{"formula": "ordered Si0.5Sn0.5", "sg": "Pmma", "case": "biaxially strained by -3.6% in the (100) plane, cell otherwise fixed", "xc": "PET-MAD-S 1.6 (machine-learned potential)", "strain energy [meV per atom]": 33.28, "mean in-plane normal stress in the tension-positive convention [GPa]": -5.918}
{"formula": "cubic SrTiO3", "sg": "Pm-3m", "case": "-3% uniaxial strain along [111]", "xc": "GGA-PBEsol", "strain energy [meV per atom]": 9.914, "axial stress under uniaxial loading (tensile positive) [GPa]": -8.889}
{"formula": "Al1 As2 Ga2 P1", "sg": "Pm", "case": "biaxially strained by +2% in the (001) plane", "xc": "SevenNet-0 (machine-learned potential)", "strain energy [meV per atom]": 7.058, "mean in-plane normal stress in the tension-positive convention [GPa]": 2.431}
{"formula": "Ce1 Ga6 Pd1", "sg": "P4/mmm", "case": "biaxially strained by -3% in the (100) plane, cell otherwise fixed", "xc": "r²SCAN", "strain energy [meV per atom]": 25.22, "mean in-plane normal stress in the tension-positive convention [GPa]": -7.750}